Simulation summary

Crystal  Case  Theory  Remark  PKa at 25 °C  Standard Gibbs energy of reaction at 25 °C [kJ/mol]
the aqueous equilibrium [In(H3SiO4)(H2O)5]²⁺ ⇌ [In(H3SiO4)(OH)(H2O)4]⁺ + H⁺  ligand, in any protonation state: silicate  ωB97M-V/SMD//B3LYP-D4 with no outer waters and a literature proton hydration energy  this method missed its lab check; the method's mean absolute error on like measurements is 4.1 log units  0.2  1.3